First-principles data

Task: estimate the DFT-PBEsol result for the (100) surface plane of SnZn₂Sb₂ [I4cm] (film 16.6 angstroms in thickness).
Answer: mean distance to the nearest neighbour 2.688 Å, distance between the film's outermost nuclei 15.72 Å and shortest distance between two atoms 2.548 Å

Task: estimate the HSE12 result for Mg2PtAl [P63/mmc].
Answer: computed band gap 0.0 eV

Task: estimate the DFT-PBEsol result for MnCoO₄ [Imma].
Answer: density of states within about 0.4 eV of the Fermi level 0.677 states/eV per atom, spin polarisation near the Fermi level -31.22 % and largest spin moment on one atom 2.495 μB

Task: estimate the r2SCAN+D3(BJ)-ATM result for a Cl substitutional on F (3-fold site) in Rb₃LuF₆ [C2/m] (site fraction 1/18).
Answer: substitution energy 1.8 eV

Q: What does r2SCAN+rVV10 give for KNCO [R3m]?
A: The volume is 19 Å³ per atom.

Q: What does SevenNet-l3i5+D3(BJ) (machine-learned potential) give for a sheet of ZrPt₄S₅Se₅ [Cm] (N = 2 layers)?
A: The cleavage energy is 0.5 J/m².

Task: estimate the DFT-r2SCAN result for a Zn substitutional on Pt (site 3 of 5) in Mg₃Pt₁₂Bi [P4/mmm] (site fraction 1/24).
Answer: density of states within about 0.4 eV of the Fermi level 0.563 states/eV per atom

Q: What does DFT-PBEsol give for a Fe substitutional on Co (next to 9 Co and 3 Cu) in Co₄Ag₅Cu₃ [P3m1] (25% Fe-doped)?
A: The density of states within about 0.4 eV of the Fermi level is 0.714 states/eV per atom, the spin polarisation near the Fermi level is -53.76 %, the net spin moment of the cell is 7.629 μB and the largest spin moment on one atom is 2.593 μB.

Q: What does DFT-PBEsol give for a neutral Ga vacancy defect (site 2 of 5) in Ga₅Al₂As₂Sb₅ [P1] (28-atom simulation cell, with respect to the elemental phases)?
A: The formation energy is 2.5 eV.

Task: estimate the DFT-r2SCAN result for the (001) surface plane of KHSeO₃ [P1̄] (film 11.7 angstroms in thickness).
Answer: computed smallest direct gap 5.052 eV

Task: estimate the HSE06+D3 result for a sheet of CdI2-type SiS₂ (1-layer).
Answer: ionization energy 7.0 eV

Task: estimate the DFT-HSE06 result for the (001) surface plane of clinopyroxene MnGeO₃ (film 7.7 angstroms in thickness) (remark: not the ground state).
Answer: electron affinity 4.2 eV

Task: estimate the HISS result for an Ag substitutional on Cu in CaCu₂O₃ [Pmmn] (site fraction 1/16) (remark: doubtful: the cell isn't fully relaxed).
Answer: density of states within about 0.4 eV of the Fermi level 0.086 states/eV per atom

Task: estimate the DFT-PBEsol result for Au₄InSnSb₂ [I4/mmm].
Answer: formation energy -0.1 eV per atom

Task: estimate the DFT-HSE06 result for the (100) surface plane of BaPd₂Sb₂ [P4/nmm] (film 4.7 angstroms in thickness).
Answer: computed band gap 0.0 eV

Q: What does r2SCAN+SOC give for Sc₆Ru₆ZnGa₁₇ [Fm3̄m]?
A: The density of states within about 0.4 eV of the Fermi level is 0.347 states/eV per atom.

Q: What does r2SCAN+rVV10 give for the (110) surface plane of V₂NiCu [P4/mmm] (film 7.0 angstroms in thickness)?
A: The surface energy is 2.9 J/m².

Task: estimate the DFT-r2SCAN result for the (101̄0) surface plane of ZrCu₂Sn [P6₃/mmc] (film 11.1 angstroms in thickness).
Answer: work function 3.5 eV

Task: estimate the DFT-PBEsol result for Ba2Y2TeSe3H2 [Fmmm].
Answer: hole mass (harmonic mean over directions) 0.323 m_e and energy of mixing from BaYSe2H and BaYTe2H in the P4/mmm structure 12.51 meV/atom

Q: What does DFT-HSE06 give for the (100) surface plane of YAgS₂ [C2/m] (film 13.0 angstroms in thickness)?
A: The mean distance to the nearest neighbour is 2.560 Å, the distance between the film's outermost nuclei is 11.50 Å and the shortest distance between two atoms is 2.486 Å.

Task: estimate the DFT-r2SCAN result for IrRhCoCu [P3m1].
Answer: lowest optical phonon at the zone centre (negative if imaginary) 80.06 cm⁻¹

Task: estimate the DFT-r2SCAN result for CuHgInTe3 [Cm].
Answer: formation energy -0.3 eV per atom

Task: estimate the DFT-HSE06 result for the (11-20) surface of Ni2CuAl4 [R3m] (5.5 Å film).
Answer: work function 4.4 eV

Task: estimate the DFT-PBEsol result for CoNiCu2 [P-6m2].
Answer: density of states within about 0.4 eV of the Fermi level 1.015 states/eV per atom, spin polarisation near the Fermi level -48.52 % and largest spin moment on one atom 1.589 μB

Task: estimate the DFT-HSE06 result for the (112̄0) surface plane of Ba₂Ag₂AsSb [P6̄m2] (film 7.0 angstroms in thickness).
Answer: ionization energy 3.9 eV

Task: estimate the DFT-PBEsol result for In substituting for Al in Cr4AlB6 [Cmmm] (1 in 4).
Answer: density of states within about 0.4 eV of the Fermi level 0.557 states/eV per atom

Q: What does DFT-r2SCAN give for the (110) surface plane of Sr₂MgSn [Fm3̄m] (film 8.5 angstroms in thickness)?
A: The mean distance to the nearest neighbour is 3.483 Å, the distance between the film's outermost nuclei is 5.989 Å and the shortest distance between two atoms is 3.438 Å.

Task: estimate the DFT-r2SCAN result for a C substitutional on O (next to 2 Ga and 1 Ir) in IrGaO₄ [I4₁md] (12.5% C-doped).
Answer: lattice constant c 6.210 Å and change in volume per atom 4.711 %

Task: estimate the DFT-r2SCAN result for the (001) surface plane of PtPd₂Cu [Cmcm] (film 5.7 angstroms in thickness).
Answer: density of states within about 0.2 eV of the Fermi level 1.470 states/eV per atom

Q: What does DFT-PBEsol give for Gd3YSc4O12 [Pm]?
A: The magnetic moment is 1.1 μB per atom.

Q: What does DFT-r2SCAN give for the (100) surface plane of Cs₂CuAuCl₂Br₄ [I4/mmm] (film 11.2 angstroms in thickness)?
A: The surface energy is 0.1 J/m².

Task: estimate the r2SCAN+rVV10+SOC result for a neutral Sn vacancy defect in Ag₇Sn [Fm3̄m] (32-atom supercell).
Answer: density of states within about 0.4 eV of the Fermi level 0.277 states/eV per atom